Calculated properties

Formula, System, Theory, Remark, Result
clean Si(001)-(2×1) apart from the reaction site, "reaction SnCl3* → SnCl2* + Cl* (decomposition of an adsorbed fragment; the group's Cl moves to a surface Si atom that is three or more bonds from its site, and its Sn atom bonds to a surface Si atom that is three or more bonds from its site) at the two atoms of one dimer (Si-SnCl3 and Si-Cl), 2.36 nm² cell", RPBE//r2SCAN+rVV10, r2SCAN+rVV10 missed its lab check on barriers; a higher saddle may lie on the way; the saddle covers only a later part of the step; the surface rearranged as it relaxed, E_a from the start of the path 0.05 eV; barrier for the reverse reaction -0.02 eV; effective energy barrier (largest climb from any state to any later state on the path) 0.06 eV
α-cristobalite SiO2(101) surface with a coverage of 4.9 F/nm², "etch step (*O)2SiF2 + H2O(g) → (*O)SiF2(OH) + *OH (H2O breaking the Si-O back bond; once the site has reacted with 1 HF), 1.63 nm² cell", RPBE//r2SCAN+rVV10, r2SCAN+rVV10 missed its lab check on barriers; a lower path may exist, "energy barrier from the adsorbed reactants to the transition state 1.26 eV; E_TS (relative to separated reactants) 1.35 eV; reverse activation barrier 0.96 eV; overall reaction barrier, taken as the greatest climb from any state to one after it 1.35 eV"